{"compound": "marcasite-type NiSe2", "space_group": "Pnnm", "system": "Co substituting for Ni, 1 in 8", "method": "DFT (r2SCAN)", "mean density of states in a window of roughly ±0.4 eV centred on EF [states/eV per atom]": 0.649}
{"compound": "Cu3TiS4", "space_group": "I-42m, No. 121", "system": "v_Ti^× defect, 32-site supercell", "method": "DFT-PBEsol", "mean density of states in a window of roughly ±0.4 eV centred on EF [states/eV per atom]": 0.700}
{"compound": "ScZrSe", "system": "(101) film, about 10 Å thick (on the ordered crystal's own axes), with Y for the outermost Sc", "method": "MS-B86bl", "mean density of states in a window of roughly ±0.2 eV centred on EF [states/eV per atom]": 0.853}
{"compound": "wurtzite-stannite copper zinc silicon selenide", "system": "Ag_Si defect, 1 out of 4", "method": "DFT (r2SCAN)", "cell parameter a [Å]": 7.816, "b-axis lattice constant [Å]": 6.775, "unit-cell parameter c [Å]": 6.492, "average distance from the dopant site to its 4 nearest neighbors [Å]": 2.544, "ΔV_atom/V_atom [%]": 1.693}
{"compound": "Al5PdY3 (10-10)", "space_group": "P-62m, No. 189", "system": "18.1 Å thick film", "method": "DFT (r2SCAN)", "surface energy per unit area [J/m2]": 1.5}
{"compound": "Sr4Cu2Al3", "space_group": "C2/m", "method": "DFT (r2SCAN)", "minimum optical phonon frequency ω_min at the Γ point (imaginary modes negative) [cm⁻¹]": 54.22}
{"compound": "PbCdK2O4", "space_group": "P2/m, No. 10", "method": "MACE-MPA-0 (machine-learned potential)", "E_f [eV atom⁻¹]": -1.4}
{"compound": "RhZn2Al6", "space_group": "P-62m", "system": "(10-10) surface, 6.1 Å film", "method": "hybrid DFT (HSE06)", "remark": "doubtful: it includes the strain energy of another functional's geometry", "surface energy per unit area [J/m2]": 0.9}
{"compound": "Pb7HgTe8", "space_group": "Pmmm", "system": "neutral Pb vacancy (site 4 of 4), 32-atom cell, from the pure elements", "method": "DFT (LDA)", "remark": "doubtful: it includes the strain energy of another functional's geometry", "energy of formation [eV]": 2.2}
{"compound": "Pt4IrSc5", "space_group": "P4/mmm, No. 123", "system": "v_Pt^× defect (14-fold site), 40-site supercell", "method": "DFT (r2SCAN)", "average nearest-neighbor outward relaxation at the defect site [Å]": -0.028, "largest host-atom relaxation distance [Å]": 0.183}
{"compound": "Rb3CrH6", "space_group": "Fm-3m", "system": "Sr substituting for Rb (12-fold site), 1 in 12", "method": "AM05", "remark": "doubtful", "total magnetization of the cell [Bohr magnetons]": 11}
{"compound": "CrMn2GeS6", "space_group": "R3, No. 146", "system": "Cr_Mn^× defect (site 1 of 2), 30-site supercell", "method": "PBEsol+DMFT", "largest persistent d-electron local moment in the paramagnet [Bohr magnetons]": 2.923, "maximum equal-time d-shell moment [Bohr magnetons]": 3.202}